Calculated properties

| compound | space group | system | method | unit-cell parameter a [angstrom] | lattice parameter b [angstrom] | c-axis length [angstrom] | average distance from the impurity site to the 7 nearest atoms [angstrom] | lattice volume change on a per-atom basis [%] |
|---|---|---|---|---|---|---|---|---|
| V2Bi4O11 | #2 | Zr_Bi (site 2 of 2), substitution level 1/8 | hybrid DFT (HSE06) | 5.627 | 5.710 | 8.153 | 2.207 | -4.395 |